[AsCl2(OH)] dissolved in water, trigonal-pyramidal coordination, total spin 0 | ωB97M-V/SMD//B3LYP-D4 with no outer waters | lowest As–Cl Wiberg bond index: 0.82 | WBI_max(As–Cl): 0.88 | As-OH bond order (Wiberg): 0.86
[AsCl2(OH)2]⁻ anion in water, seesaw geometry, singlet state | ωB97M-V/SMD//B3LYP-D4 with no outer waters | lowest As–Cl Wiberg bond index: 0.30 | WBI_max(As–Cl): 0.65 | As-OH bond order (Wiberg): 0.79